stack of nitrided GeO2 on Ge(001), heterointerface 2; r²SCAN (remark: one small model of the interface; the same calculation in HSE06 missed its lab check); valence band offset (VBM of Ge less that of amorphous GeO2) 2.65 eV; conduction band offset (CBM of amorphous GeO2 less that of Ge) 1.02 eV
a stack of pseudomorphic Al0.5Ga0.5N on GaN(0001), interface 1, the Ga face, (0001), of GaN against Al0.5Ga0.5N; r²SCAN (remark: the alloy is an ordered stand-in; the same calculation in HSE06 missed its lab check); valence band offset (VBM of GaN less that of Al0.5Ga0.5N) 0.35 eV
a stack of Al2O3 on As-terminated In0.5Ga0.5As(001), interface 1, the upper As-terminated (001) face of In0.5Ga0.5As against Al2O3; HSE (remark: one small model of the interface; the alloy is an ordered stand-in; this method missed its lab check); valence band offset (VBM of In0.5Ga0.5As less that of amorphous Al2O3) 4.07 eV; conduction band offset (CBM of amorphous Al2O3 less that of In0.5Ga0.5As) 0.85 eV
stack of SiO2 on Si0.5Ge0.5(001) strained to Si, heterointerface 1; HISS (remark: one small model of the interface; the alloy is an ordered stand-in; the same calculation in HSE06 missed its lab check); valence band offset (VBM of Si0.5Ge0.5 less that of amorphous SiO2) 4.53 eV; conduction band offset (CBM of amorphous SiO2 less that of Si0.5Ge0.5) 3.03 eV
a stack of Al2O3 on 4H-SiC(0001), interface 1, the Si face, (0001), of 4H-SiC against Al2O3; HSE (remark: one small model of the interface; this method missed its lab check); valence band offset (VBM of 4H-SiC less that of amorphous Al2O3) 1.62 eV; conduction band offset (CBM of amorphous Al2O3 less that of 4H-SiC) 0.69 eV
stack of amorphous HfO2 on amorphous SiO2 (model 2), heterointerface 1; HSE (remark: one small model of the interface; this method missed its lab check); valence band offset (VBM of amorphous HfO2 less that of amorphous SiO2) 0.91 eV; conduction band offset (CBM of amorphous SiO2 less that of amorphous HfO2) 1.01 eV
stack of HfO2 on GaN(0001), IF1, GaN(0001) Ga-face/HfO$_2$; HISS (remark: one small model of the interface; the same calculation in HSE06 missed its lab check); valence band offset (VBM of GaN less that of amorphous HfO2) 1.23 eV; conduction band offset (CBM of amorphous HfO2 less that of GaN) 1.07 eV
stack of Al2O3 on Al0.25Ga0.75N(0001), IF2, Al$_{0.25}$Ga$_{0.75}$N(000$\bar{1}$) N-face/Al$_2$O$_3$; HISS (remark: one small model of the interface; the same calculation in HSE06 missed its lab check); valence band offset (VBM of Al0.25Ga0.75N less that of amorphous Al2O3) 1.26 eV; conduction band offset (CBM of amorphous Al2O3 less that of Al0.25Ga0.75N) 0.65 eV